Calculated properties

crystal; space group; functional; E_f [eV atom⁻¹]
In1 Rh3 Se2 Sn1; R3̄m, rhombohedral; r2SCAN meta-GGA; -0.52
Hg1 Os1 Zn2; I4/mmm, tetragonal; DFT (PBEsol); 0.41